DFT results

Calculations on the (11-23) surface of BiCr3B4O12 (R32, no. 155) (top layer half a plane of O, then half a plane of Cr, B, 2 O (out of 3 O), half a plane of O, O, half a plane of B, Cr, 2 O, 2 O, B (out of BO) and 2 Cr, from the bulk band edges) with r²SCAN+U yield an electron affinity (EA) of 3.2 eV. Calculations on the (10-11) surface of Ba4ZrO6 (R-3c) (ending in O over Zr, from the bulk band edges) with HSE06 yield an electron affinity (EA) of 1.2 eV. Calculations on the (010) surface of GaScCa2Te5 (Cmc21, no. 36) (top layer Te, then Te, from the bulk band edges) with r²SCAN+rVV10 yield an electron affinity (EA) of 4.6 eV. Calculations on the (101) surface of Nb3AgO8 (Ibam, no. 72) (top layer half a plane of O, then 2 O, from the bulk band edges) with HSE06 yield an electron affinity (EA) of 4.8 eV. With HSE06, we obtain for the (001) surface of CuAu-ordered InCuS2 (top layer half a plane of Cu, then S, from the bulk band edges) an electron affinity (EA) of 4.4 eV. Experiment gives InCuS2 (chalcopyrite, I-42d) an electron affinity of 4.04 eV. With r²SCAN+rVV10, we obtain for the (100) surface of ZnCaSrSb2 (Cmc21, no. 36) (top layer ZnCaSrSb2, then ZnCaSrSb2, from the bulk band edges) an electron affinity (EA) of 3.3 eV. Calculations on the (101) surface of ordered CuIn0.5Ga0.5Se2 (I-4, no. 82) (top layer Se, then In, Se and Ga, from the bulk band edges) with r2SCAN yield an electron affinity (EA) of 4.8 eV. With r2SCAN, we obtain for the (112) surface of Ba3Cu2O5 (Immm) (ending in half a plane of BaO over Cu, from the bulk band edges) an electron affinity (EA) of 2.8 eV. Calculations on the (111) surface of brannerite-type V2CuO6 (C2/m, no. 12) (top layer O, then 2 O, from the bulk band edges) with r2SCAN yield an electron affinity (EA) of 6.2 eV. With r²SCAN+U, we obtain for the (10-1) surface of Y2NiMnO6 (P21/c) (ending in O over O and O, from the bulk band edges) an electron affinity (EA) of 3.9 eV. With HSE06, we obtain for the (001) surface of SbAs3Te6 (P21/m, no. 11) (top layer Te, then Te and As, from the bulk band edges) an electron affinity (EA) of 4.1 eV. Calculations on the (001) surface of Cu2PO4F (C2/c, no. 15) (top layer half a plane of Cu, then OF, 2 O, Cu, O, P, P, O, Cu, 2 O, OF, 2 Cu and OF, from the bulk band edges) with r2SCAN yield an electron affinity (EA) of 5.9 eV. Calculations on the (100) surface of SrGeS3 (C2/m, no. 12) (top layer Sr, then 2 S, from the bulk band edges) with r²SCAN+rVV10 yield an electron affinity (EA) of 4.2 eV. With r2SCAN, we obtain for the (100) surface of AlAgGeO4 (I-4, no. 82) (top layer half a plane of O, then O, from the bulk band edges) an electron affinity (EA) of 5.6 eV. Calculations on the (111) surface of SiO2 (I-43m) (ending in half a plane of O over Si2O, from the bulk band edges) with HSE06 yield an electron affinity (EA) of 3.0 eV. In the lab, SiO2 (amorphous) shows an electron affinity of 0.9 eV (298 K). Calculations on the (103) surface of Sc2Cu2Sr3O5S2 (I4/mmm, no. 139) (top layer half a plane of Sr, then S, from the bulk band edges) with r2SCAN yield an electron affinity (EA) of 1.3 eV. With HSE06, we obtain for the (100) surface of Zn8TeSe7 (F-43m) (ending in half a plane of Zn over 4 Se, from the bulk band edges) an electron affinity (EA) of 3.6 eV. With r2SCAN, we obtain for the (11-20) surface of Ba7Sn(BO3)6 (R-3) (ending in half a plane of Ba2O2 over Ba, from the bulk band edges) an electron affinity (EA) of -0.5 eV. With HSE06, we obtain for the (131) surface of NiLa2O3F2 (Cccm, no. 66) (top layer OF, then F, from the bulk band edges) an electron affinity (EA) of 1.5 eV. Calculations on the (110) surface of NbFeSr2O6 (Fm-3m, no. 225) (top layer half a plane of O, then Sr2FeNbO2, from the bulk band edges) with r²SCAN+U yield an electron affinity (EA) of 4.0 eV. With HSE06, we obtain for the (10-10) surface of SnCuLa3S7 (P63, no. 173) (top layer S, then S and La, from the bulk band edges) an electron affinity (EA) of 3.2 eV. With HSE06, we obtain for the (101) surface of V3SrO7 (Pmmn, no. 59) (top layer O (out of VO), then 2 O, Sr, V (out of VO) and 2 O, from the bulk band edges) an electron affinity (EA) of 2.7 eV. Calculations on the (10-11) surface of BeO (P63/m, no. 176) (top layer BeO, then BeO and BeO, from the bulk band edges) with HSE06 yield an electron affinity (EA) of 0.2 eV. As measured, BeO (P63mc) has an electron affinity of 1.5 eV. Calculations on the (010) surface of Ga2SrS4 (Fddd, no. 70) (top layer S, then 2 Sr, from the bulk band edges) with r2SCAN yield an electron affinity (EA) of 2.0 eV.